Within r2SCAN+rVV10 with dielectric-dependent hybrid r2SCAN band edges, P-4m2 AlInAs2(100) [zincblende (110)] with a F-43m CuBr(110) overlayer (remark: not checked against measurements) is found to have a VBO (film relative to the substrate) of -0.78 eV and a CBO (film relative to the substrate) of 0.31 eV. Fddd RuAl2(001) on Pn-3m SiC2N4(111) was studied in r2SCAN+rVV10 with HSE06 band edges, where its VBO (film relative to the substrate) equals 3.14 eV and its CBO (film relative to the substrate) equals -1.82 eV. Within r2SCAN+rVV10, F-43m BeTe(110) with an I-42d AgInS2(110) overlayer (remark: not checked against measurements) is found to have a VBO (film relative to the substrate) of -0.73 eV and a CBO (film relative to the substrate) of -1.97 eV. P21/c Ba3As14(010) with an I4/mmm Sm2O2Te(101) overlayer was studied in r2SCAN+rVV10 with HSE06 band edges (remark: 4f levels left out), where its VBO (film relative to the substrate) equals 0.62 eV and its CBO (film relative to the substrate) equals 0.88 eV.